At the DFT-r2SCAN level, Hf4C2Bi (R-3m) shows an energy of formation of -0.68 eV per atom.
At the DFT-r2SCAN level, LaY2MgAu4 (R-3m) shows an elastic constant (C11) of 115 GPa, an elastic constant (C12) of 62.9 GPa, an elastic constant (C13) of 49.7 GPa, an elastic constant (C33) of 87.7 GPa, an elastic constant (C44) of 16.2 GPa and an elastic constant (C14) of 7.8 GPa.
At the DFT-HSE06 level, orthorhombic Ba<sub>4</sub>MgTa<sub>10</sub>O<sub>30</sub> (Imm2) shows a calculated band gap with spin-orbit coupling of 4.06 eV.
At the DFT-r2SCAN level, BaAu2ZnGa (I-4m2) shows a mean Bader basin volume (Ba) of 26.1 Å³, a mean Bader basin volume (Au) of 27.9 Å³, a mean Bader basin volume (Zn) of 15.9 Å³ and a mean Bader basin volume (Ga) of 17.4 Å³.
At the r2SCAN+U level, Pb2Mn2O5 (Pnma) shows a calculated least direct gap slope with log volume of -0.95 eV, a log moment slope with log volume of 0.13 and a hydrostatic bulk modulus of 87.0 GPa.
At the DFT-r2SCAN level, ZrTiZn4 (F-43m) shows a volume of 15.7 Å³ per atom.
At the DFT-r2SCAN level, rhombohedral BaAu<sub>6</sub>Ge<sub>3</sub> (R3) shows an interband ε2 (3 eV) of 11 and an interband ε2 (5 eV) of 5.8.
At the DFT-HSE06 level, orthorhombic NaFe<sub>3</sub>O<sub>5</sub> (Pnnm) shows a calculated least direct gap of 2.48 eV.